Computed values

Q: What does DFT (r2SCAN) give for ZnTiN2 [P3m1]?
A: The hole eff. mass (directional harmonic avg.) is 0.426 mₑ.

Q: What does HSEsol give for Ga6P3Sb2As [Cm]?
A: The average volume per atom is 23 Å3/atom.

Task: estimate the PBE0 result for Be2SeTe [I-42d].
Answer: calculated lowest direct bandgap 3.618 eV

Q: What does mBEEF give for KMgCuS2 [P2/c] (external pressure of 4.5 GPa)?
A: The calculated lowest direct bandgap is 2.498 eV.

Q: What does DFT (r2SCAN) give for In2Al3PAs4 [I-4m2] (external pressure of 2 GPa)?
A: The lowest zone-center optical phonon frequency (negative if imaginary) is 49.56 cm-1, the average high-frequency dielectric constant is 9.090 and the mean long-wavelength refractive index is 3.015.

Task: estimate the PET-OMat-S (machine-learned potential) result for LaScSe2 [P4/mmm].
Answer: lowest zone-center optical phonon frequency (negative if imaginary) 49.94 cm-1

Task: estimate the PBEsol+D3(BJ)-ATM result for CdBe3S3Se [Pmm2] (remark: without LO-TO splitting).
Answer: ω_max(Γ) 626 cm-1

Task: estimate the DFT (r2SCAN) result for Hf3O [R-3c] (remark: doubtful: two programs disagree under PBEsol).
Answer: lattice parameter c 15.29 Å

Task: estimate the hybrid DFT (HSE06) result for BaAg2GeSSe3 [P1] (uniaxially strained by +2% along [100]).
Answer: a-axis length 6.626 Å, b-axis lattice constant 6.514 Å, lattice parameter c 6.566 Å, D_calc 5.383 g/cc, mean nearest-neighbour distance 2.502 Å and shortest S–neighbor distance in the first coordination shell 2.229 Å

Q: What does DFT (r2SCAN) give for CdHgSeTe [R3m] (remark: without LO-TO splitting)?
A: The ω_max(Γ) is 169 cm-1.

Task: estimate the hybrid DFT (HSE06) result for Cs2SrHgCl6 [Fm-3m].
Answer: calculated lowest direct bandgap 4.392 eV

Task: estimate the DFT (PBEsol) result for BaTaNbO6 [Cm] (-0.75% uniaxial strain along [001]).
Answer: low-frequency dielectric constant 16

Task: estimate the CHGNet 0.3.0 (machine-learned potential) result for Sr2PdCu [R3m] (-3% isotropic strain within the (11-20) plane) (remark: without LO-TO splitting).
Answer: ω_max(Γ) 163 cm-1

Task: estimate the B3LYP result for NiCN2 [P-6m2] (external pressure of 4 GPa).
Answer: largest local magnetic moment (spin contribution) 1.495 μ_B

Task: estimate the PBEsol+SOC result for Heusler ZrPd2Al (+1% isotropic strain within the (001) plane).
Answer: near-Fermi-level density of states (DOS, window half-width ≈ 0.2 eV) 0.689 states/eV per atom and Fermi-surface average of v_F 3.889 10⁵ m/s

Task: estimate the r²SCAN+SOC result for KScIn2I5Cl [P1] (remark: doubtful: it includes the strain energy of another functional's geometry).
Answer: ΔE_f -1.3 eV atom⁻¹